Simulation summary

K4Mo4O16Th (I41/a); r2SCAN; ΔH_f -2.50 eV per atom
Ca2RuO4 (dicalcium ruthenate) (P21/c), paired Ca-on-Ru and Ru-on-Ca antisites, charge: 0; r2SCAN; ΔE for site exchange of a nearby atom pair 2.90 eV
Al2GaN3 (Cc), nitrogen-on-gallium antisite (N_Ga); r2SCAN with HSE06 band edges; no. of unpaired electrons for defect charge +2 0.00; no. of unpaired electrons for defect charge +1 1; no. of unpaired electrons for defect charge 0 0.00; no. of unpaired electrons for defect charge -1 1; no. of unpaired electrons for defect charge -2 0.00
Ga2S4Te (I4/m), arsenic-on-sulfur substitution (As_S); r2SCAN+rVV10 with HSE06 band edges; no. of unpaired electrons for defect charge +1 0.00; no. of unpaired electrons for defect charge 0 1; no. of unpaired electrons for defect charge -1 0.00
HfSiO4 (I41/amd), F on O's site; HSE06 (remark: shallow levels aren't counted); max. stable charge state 1 e
CrH16C8O2Br2(001) (P-1), terminated by a half layer of H, with a half layer of H and C beneath; r2SCAN+rVV10; mean in-plane tensile surface stress 0.0 N/m
CuHg2AlSe4 (I-4), interstitial H, in the growth that favours it most; r2SCAN+rVV10 with HSE06 band edges; defect formation enthalpy with the Fermi energy at midgap 1.22 eV
MgGeN2 (magnesium germanium nitride) (Cm), germanium-on-magnesium antisite (Ge_Mg), lattice site 2a (0 0 0), host decomposition products as atomic reservoirs; r2SCAN with HSE06 band edges (remark: further charges may be stable); E_f(q = +2, E_F = E_VBM) -1.73 eV
AuNb(111) (Cmme), Nb-terminated, with Au beneath; r2SCAN; mean in-plane tensile surface stress 2.9 N/m
Rb4Th2(P2Se6)3 (P-1), Cl on Se's site, site 2i at 0.27 0.03 0.98; HSE06; (+1/−1) CTL above the VBM 1.23 eV; (+1/−1) CTL below the CBM 1.11 eV
CuOSbSe2Sr (P21/m), vanadium-on-copper substitution; r2SCAN with HSE06 band edges (remark: further charges may be stable); free-to-bound emission linewidth at 300 K (hole capture in charge state +1) 0.37 eV
L12 AlZr3(110), ZrAl-terminated, with 2 Zr beneath; r2SCAN; workfunction 3.60 eV